First-principles data

When a Si atom (in SiH3; bonded to 3 H, and to Si of the surface) of reacted SiH2 (turned into SiH3 (with H from the slab, on Si)) on Si(111), with one H on each top Si atom (coverage 0.87 per nm²) is calculated with PBEsol ΔSCF on r²SCAN+rVV10 geometries (remark: not checked against measurements; other products may be lower), the XPS chemical shift of Si 2p3/2 vs. Si bonded to 2 H in SiH2(g) is -3.60 eV. We ran CCSD(T) with a fixed core hole on r²SCAN+rVV10 geometries on a Si atom (bonded to 4 Cl) of gaseous silicon tetrachloride (SiCl4) (single molecule in vacuum) and found that its XPS chemical shift of Si 2p3/2 vs. Si bonded to 4 H in SiH4(g) is 2.99 eV.